First-principles data

[GAM] Mg2Sc2Ir4B in I4/mmm, Sn substituting for Mg, 1 in 8 (remark: doubtful: it includes the strain energy of another functional's geometry): energy of substitution = 0.0 eV
[DFT (LDA)] Al4P2AsSb in Amm2, Se substituting for As, 1 in 6 (remark: doubtful: it includes the strain energy of another functional's geometry): energy of substitution = 0.1 eV
[DFT (r2SCAN)] Ag₂LaMg in No. 194, In-for-Ag substitution (InAg), 1 in 16: energy of substitution = -0.4 eV
[DFT (r2SCAN)] PtMn₃Nb₂ in No. 194, Ni-for-Pt substitution (NiPt), 1 in 6: energy of substitution = 0.8 eV
[PET-MAD-S 1.6 (machine-learned potential)] PtPdGe in No. 186, As-for-Ge substitution (AsGe), 1 in 12: energy of substitution = 0.4 eV
[DFT-PBEsol] YBa₂B₂O₆Cl in No. 11, Lu-for-Y substitution (LuY), 1 in 4: energy of substitution = 0.2 eV
[DFT (r2SCAN)] Ni₄Fe₅ in No. 139, Ru-for-Fe substitution (RuFe) (next to 4 Fe and 8 Ni), 1 in 15: energy of substitution = 0.3 eV
[hybrid DFT (HSE06)] orthorhombic perovskite ScYO₃, Re-for-Sc substitution (ReSc), 1 in 8: energy of substitution = 7.5 eV
[PET-MAD-S 1.6 (machine-learned potential)] Zn₈Cu₄Ag in No. 12, In-for-Zn substitution (InZn) (12-fold site), 1 in 16: energy of substitution = 0.4 eV
[rMS-RPBEl] InNa₃Cl₆ in No. 148, Br-for-Cl substitution (BrCl), 1 in 18 (remark: doubtful: it includes the strain energy of another functional's geometry): energy of substitution = 0.4 eV
[MACE-MPA-0 (machine-learned potential)] ZnRb₂AsH in No. 11, Ga-for-Zn substitution (GaZn), 1 in 6: energy of substitution = 0.3 eV
[hybrid DFT (HSE06)] MnFrCl₃ in No. 194, Al-for-Mn substitution (AlMn), 1 in 6 (remark: doubtful: it includes the strain energy of another functional's geometry): energy of substitution = 2.0 eV
[rev-vdW-DF2] In₃Te₄ in No. 166, Mg-for-In substitution (MgIn) (site 2 of 2), 1 in 12 (remark: doubtful: it includes the strain energy of another functional's geometry): energy of substitution = -0.7 eV
[DFT (LDA)] bcc Ta, Ni on a lattice site (NiTa), 1 in 32 (remark: doubtful: it includes the strain energy of another functional's geometry): energy of substitution = 0.1 eV
[AM05] SnZnMg in No. 36, Li-for-Zn substitution (LiZn), 1 in 8 (remark: doubtful: it includes the strain energy of another functional's geometry): energy of substitution = -0.6 eV
[PBEsol+D3] SnS₂ in No. 122, Sb-for-Sn substitution (SbSn), 1 in 10 (remark: doubtful: it includes the strain energy of another functional's geometry): energy of substitution = 1.7 eV
[r2SCAN+SOC] NbVMo2B4 in Amm2, C substituting for B (site 1 of 3), 1 in 12 (remark: doubtful: it includes the strain energy of another functional's geometry): energy of substitution = 2.0 eV
[r2SCAN+SOC] Y₅Ge₃C in No. 193, As-for-Ge substitution (AsGe), 1 in 12 (remark: doubtful: it includes the strain energy of another functional's geometry): energy of substitution = -1.4 eV
[r2SCAN-L] kesterite-type SnZnCu₂S₄, Hf-for-Cu substitution (HfCu) (site 1 of 2), 1 in 8 (remark: doubtful: it includes the strain energy of another functional's geometry): energy of substitution = 0.0 eV
[MACE-MPA-0 (machine-learned potential)] BaIr2In9 in P6/mmm, Cd substituting for In (10-fold site), 1 in 18: energy of substitution = 0.1 eV
[r2SCAN+D3(BJ)-ATM] ZnHgCd₂Te₄ in No. 38, Cu-for-Zn substitution (CuZn), 1 in 4 (remark: doubtful): energy of substitution = 1.3 eV
[DFT (r2SCAN)] Pt₄Ti₄GeSi₃ in No. 121, Pb-for-Si substitution (PbSi) (site 2 of 2), 1 in 6: energy of substitution = 1.7 eV
[DFT (LDA)] OsRbCsO₄ in No. 82, Ca-for-Rb substitution (CaRb), 1 in 4 (remark: doubtful: it includes the strain energy of another functional's geometry): energy of substitution = -1.9 eV
[optB88-vdW] M'-YTaO4 in P2/c, Rh substituting for Y, 1 in 4 (remark: doubtful: it includes the strain energy of another functional's geometry): energy of substitution = 9.3 eV